r²SCAN+rVV10 on rescaled PBEsol geometries gives the (6 5 -1) surface of NiAl [Pm-3m] (unreconstructed, vicinal to (110)) (remark: not checked against measurements) an E_surf of 2.2 J m⁻². scalar-relativistic r²SCAN predicts that an isolated pair of neutral Pt and Pb atoms (lowest electronic state found, classical scattering by the repulsive part of the potential, Pb striking Pt at rest, by laboratory energy) (remark: not checked against measurements) has a nuclear stopping cross section per target atom at a projectile energy of 206 eV of 628 eV Å², a nuclear stopping cross section per target atom at a projectile energy of 619 eV of 1260 eV Å², a nuclear stopping cross section per target atom at a projectile energy of 2062 eV of 2480 eV Å² and a nuclear stopping cross section per target atom at a projectile energy of 6186 eV of 4310 eV Å². binary-encounter-Bethe (BEB) theory on Hartree-Fock orbitals with an ωB97M-V threshold gives gaseous Ga(OH) (name: hydroxogallium) (remark: not checked against measurements) a total electron ionization cross section at 10 eV of 0.0465 Å², a total electron ionization cross section at 12 eV of 0.370 Å², a total electron ionization cross section at 15 eV of 0.983 Å², a total electron ionization cross section at 20 eV of 2.02 Å², a total electron ionization cross section at 30 eV of 3.38 Å² and a total electron ionization cross section at 50 eV of 4.55 Å². HSE06 gives missing oxygen atom in amorphous Ga-Zn oxide with an Ga-to-Zn atomic ratio of 2:1 (model 6 (168 atoms/cell)) (remark: a learned potential made the glass; not checked against measurements; the RPA puts such levels lower in energy; corrected for the glass's own relaxation) a CTL (+2/0) depth from the CBM, most stable site at each charge of 0.67 eV. HISS gives a near-interface Ge dangling bond with three Ge back-bonds at GeO2/Ge(001) (0.9 Å into the Ge from interface 1, total charge 0, reaction: Ge-H + H2O → Ge-OH + H2) (remark: one path at one site in one model; the products have a lower arrangement; not checked against measurements) a final-state energy relative to the isolated neutral passivated site and gas-phase H2O of 1.08 eV. r²SCAN with HSE06 band edges gives P substituting for Mg in tetragonal MgF2 (under the most favourable growth conditions for the dopant, Δμ_P = 0 eV and Δμ_Mg = -4.81 eV relative to the elemental phases) (remark: an unsure finite-size correction; not checked against measurements) an E_form at the VBM (q = +3) of -8.56 eV, an E_form at the VBM (q = +2) of -4.52 eV and an E_form at the VBM (q = -3) of 28.19 eV. r²SCAN ΔSCF on r²SCAN+rVV10 geometries predicts that a C atom (bonded to H and 2 C, and to Ru of the surface; one of 3 alike) of intact adsorbed benzene on uncovered (0001) face of ruthenium (adsorbed at a surface density of 0.99 × 10¹⁴ per cm²) (remark: its lab check passed, but had no case like this) has a C 1s binding energy (referenced to the Fermi level, calibrated to one measured line) of 284.24 eV. B2GP-PLYP-D3(BJ)//ωB97X-D3(BJ) predicts that dissociative ionization of gaseous WBr4 into WBr3 + Br⁺ + 2 e⁻ by electron impact (remark: not checked against measurements) has a 0 K thermochemical threshold energy of 15.14 eV. PBEsol on HSE06 geometries predicts that the complex formed by N substituting for O and interstitial F in low quartz (SiO2) (charge +1, spin 1/2, about C1 symmetry, nucleus: O with 2 Si at 1.58 to 1.64 Å, 2.63 Å from the atom with the most spin) has a ¹⁷O hyperfine coupling (Axx + Ayy + Azz)/3 of -4.50 MHz, a ¹⁷O dipolar hyperfine coupling T (A∥ = a_iso + 2T) of -5.68 MHz, a ¹⁷O quadrupolar coupling constant CQ of -4.48 MHz and a site spin magnetisation (Voronoi-cell integration) of 0.033 electrons. r²SCAN gives an O atom (bonded to 1 In and 2 Zn at 1.89 to 2.07 Å) in underdense amorphous InGaZnO4 of density 4.75 g/cm³ (defect-free, melt-quenched sample 7) (remark: such values missed their lab check; a learned potential made the glass; the sign means little, as η is near 1) a ¹⁷O NMR quadrupolar coupling parameter C_Q of -3.12 MHz and an EFG tensor asymmetry of 0.93. r²SCAN gives tetragonal (P42/nmc) Hf0.5Zr0.5O2 with Y on 6.25% of the cation sites, Ge on 3.12% of the cation sites and compensating vacancies on 1.56% of the O sites (stress-free, one quasi-random Zr15Hf14Y2GeO63 cell) (remark: the same calculation in r2SCAN+rVV10 missed its lab check) an energy relative to the polar o-phase (Pca2_1) of -2.7 meV per formula unit. r²SCAN predicts that LaZnGa intermetallic [P6_3/mmc, No. 194] (r2SCAN-optimized geometry) has an areal ballistic conductance for transport normal to the (0001) plane of 0.183 ×10¹⁵ S/m², an areal ballistic conductance for transport normal to the (10-10) plane of 0.241 ×10¹⁵ S/m², an areal ballistic conductance for transport normal to the (11-20) plane of 0.249 ×10¹⁵ S/m² and an areal ballistic conductance for transport normal to the (10-11) plane of 0.248 ×10¹⁵ S/m².